| formula | symmetry | system | functional | result |
|---|---|---|---|---|
| Al0.5Ga1.5O3 | #12 | chemically disordered alloy | r2SCAN | mean separation between nearest-neighbor gallium and oxygen atoms 1.93 angstrom; mean separation between nearest-neighbor aluminum and oxygen atoms 1.87 angstrom |
| La0.508Ca0.492 | #225 | chemically disordered alloy | r2SCAN | average first-neighbour Ca–Ca interatomic distance 3.85 angstrom; mean separation between nearest-neighbor calcium and lanthanum atoms 3.90 angstrom; average first-neighbour La–La interatomic distance 3.74 angstrom |
| Ni3Pt0.25Al0.75 | #221 | chemically disordered alloy | r2SCAN | mean separation between nearest-neighbor nickel and platinum atoms 2.54 angstrom; mean separation between nearest-neighbor nickel and aluminum atoms 2.50 angstrom |
| Hf0.5Cr0.5N | Fm-3m | random alloy | r2SCAN | mean separation between nearest-neighbor hafnium and nitrogen atoms 2.21 angstrom; mean separation between nearest-neighbor chromium and nitrogen atoms 2.16 angstrom |
| Au0.508Co0.492 | #225 | chemically disordered alloy | r2SCAN | average first-neighbour Co–Co interatomic distance 2.66 angstrom; mean separation between nearest-neighbor cobalt and gold atoms 2.77 angstrom; average first-neighbour Au–Au interatomic distance 2.82 angstrom |
| Al0.633Ru0.367P | F-43m | random alloy | r2SCAN | mean separation between nearest-neighbor aluminum and phosphorus atoms 2.37 angstrom; mean separation between nearest-neighbor ruthenium and phosphorus atoms 2.27 angstrom |
| Cr0.25Zn0.75Pt3 | Pm-3m | random alloy | r2SCAN | mean separation between nearest-neighbor chromium and platinum atoms 2.75 angstrom; mean separation between nearest-neighbor zinc and platinum atoms 2.76 angstrom |
| W0.359Mo0.641S2 | #160 | chemically disordered alloy | r2SCAN+rVV10 | mean separation between nearest-neighbor molybdenum and sulfur atoms 2.41 angstrom; mean separation between nearest-neighbor tungsten and sulfur atoms 2.40 angstrom |
| Fe0.767Co0.233Al | #221 | chemically disordered alloy | r2SCAN | mean separation between nearest-neighbor cobalt and aluminum atoms 2.47 angstrom; mean separation between nearest-neighbor iron and aluminum atoms 2.52 angstrom |
| Fe1.5Cr0.5O3 | R-3c | random alloy | r2SCAN+U | mean separation between nearest-neighbor iron and oxygen atoms 2.03 angstrom; mean separation between nearest-neighbor chromium and oxygen atoms 2.00 angstrom |
| SrGa2.5Al1.5O7 | C2/c | random alloy | r2SCAN | mean separation between nearest-neighbor gallium and oxygen atoms 1.84 angstrom; mean separation between nearest-neighbor aluminum and oxygen atoms 1.77 angstrom |
| Y2.167Sc3.833WO12 | R-3 | random alloy | r2SCAN | mean separation between nearest-neighbor yttrium and oxygen atoms 2.27 angstrom; mean separation between nearest-neighbor scandium and oxygen atoms 2.15 angstrom |
| Y0.25Mg0.75B2 | P6/mmm | random alloy | r2SCAN | mean separation between nearest-neighbor yttrium and boron atoms 2.60 angstrom; mean separation between nearest-neighbor magnesium and boron atoms 2.56 angstrom |
| SrTi0.75Nb0.25O3 | #221 | chemically disordered alloy | r2SCAN | mean separation between nearest-neighbor niobium and oxygen atoms 1.99 angstrom; mean separation between nearest-neighbor titanium and oxygen atoms 1.97 angstrom |
| Mg0.938Zn0.062O | Fm-3m | random alloy | r2SCAN | mean separation between nearest-neighbor magnesium and oxygen atoms 2.10 angstrom; mean separation between nearest-neighbor zinc and oxygen atoms 2.13 angstrom |
| Cu0.125Ag0.875AlS2 | I-42d | random alloy | r2SCAN | mean separation between nearest-neighbor copper and sulfur atoms 2.36 angstrom; mean separation between nearest-neighbor silver and sulfur atoms 2.56 angstrom |
| InSb0.622P0.378 | #216 | chemically disordered alloy | r2SCAN+rVV10 | mean separation between nearest-neighbor indium and phosphorus atoms 2.59 angstrom; mean separation between nearest-neighbor indium and antimony atoms 2.80 angstrom |
| CuFe0.5Ga0.5S2 | #122 | chemically disordered alloy | r2SCAN | mean separation between nearest-neighbor gallium and sulfur atoms 2.29 angstrom; mean separation between nearest-neighbor iron and sulfur atoms 2.27 angstrom |
| NbN0.733S0.267 | P-6m2 | random alloy | r2SCAN | mean separation between nearest-neighbor niobium and nitrogen atoms 2.28 angstrom; mean separation between nearest-neighbor niobium and sulfur atoms 2.41 angstrom |
| CdGe0.125Si0.875As2 | I-42d | random alloy | r2SCAN+rVV10 | mean separation between nearest-neighbor germanium and arsenic atoms 2.43 angstrom; mean separation between nearest-neighbor silicon and arsenic atoms 2.36 angstrom |
| YFe0.75Ti0.25O3 | #62 | chemically disordered alloy | r2SCAN+U | mean separation between nearest-neighbor titanium and oxygen atoms 1.97 angstrom; mean separation between nearest-neighbor iron and oxygen atoms 2.05 angstrom |
| Cu2Cd0.7Zn0.3GeTe4 | I-42m | random alloy | r2SCAN+rVV10 | mean separation between nearest-neighbor cadmium and tellurium atoms 2.82 angstrom; mean separation between nearest-neighbor zinc and tellurium atoms 2.66 angstrom |
| Sr0.65Ca0.35MoO4 | #88 | chemically disordered alloy | r2SCAN | mean separation between nearest-neighbor calcium and oxygen atoms 2.50 angstrom; mean separation between nearest-neighbor strontium and oxygen atoms 2.58 angstrom |
| ZrFeP0.5Si0.5 | #62 | chemically disordered alloy | r2SCAN | mean separation between nearest-neighbor zirconium and silicon atoms 2.72 angstrom; mean separation between nearest-neighbor zirconium and phosphorus atoms 2.69 angstrom; mean separation between nearest-neighbor iron and silicon atoms 2.45 angstrom; mean separation between nearest-neighbor iron and phosphorus atoms 2.43 angstrom |